Simulation summary

We ran SevenNet-0+D3(BJ) (machine-learned potential) on LaY₂NbO₇ (Cmcm) (remark: doubtful: the cell and its end members may not have kept one structure) and found that its energy of mixing from La3NbO7 and Y3NbO7 in the Cmcm structure is -26.61 meV/atom.
When B substituting for C in LiC (Immm) (under -1.5% of biaxial strain in the (100) plane, 1 in 16) is calculated with HSE06@PBE (remark: doubtful), the computed widest gap near the Fermi level is 1.807 eV.
We ran GFN1-xTB (tight binding) on Al substituting for Ge (site 1 of 7) in SnGe7C4 (Cm) (1 in 21) and found that its density of states within about 0.4 eV of the Fermi level is 0.070 states/eV per atom.
When the (001) surface of Th2CeO6 (Immm) (5.8 Å film) is calculated with r2SCAN+D4, the electron affinity is 2.5 eV.